- GaAs in F-43m, P on As's site at the As core of the 30° Shockley partial, Burgers vector 1/6⟨112⟩, line along ⟨110⟩, glide plane (111), core structure: glide set, with its core atoms paired along the line, one defect per 16.0 Å of line: r²SCAN d_min(P–X) in bulk, X = any neighboring atom, charge state 0 2.39 angstrom, Löwdin partial charge of P in the bulk for the 0 charge state -0.07 e, ΔV_rel (bulk, q = 0) -5.4 Å^3